Calculated properties

1. C<sub>2</sub>TaTi (100) in P4/mmm, No. 123, terminated by a half-occupied layer of TaC, with TiC beneath: r²SCAN E<sub>vac</sub> − E<sub>F</sub> 3.6 eV
2. C<sub>2</sub>Cs<sub>2</sub>Pt in P-3m1, No. 164, hydrogen at an interstitial site, in the growth that favours it most: r2SCAN with HSE06 band edges formation energy for E<sub>F</sub> in the middle of the band gap 1.33 eV
3. Sr2ZnP2 in Ibam, interstitial P: HSE06 charge-state transition level (+/-) referenced to the VBM 0.72 eV, charge-state transition level (+/-) under the CBM 0.68 eV
4. LaV<sub>0.875</sub>Sc<sub>0.125</sub>O<sub>3</sub> in P2<sub>1</sub>/c, No. 14, statistically disordered mixed crystal: r2SCAN+U mean nearest-neighbor V–O bond distance 2.02 Å, mean nearest-neighbor Sc–O bond distance 2.07 Å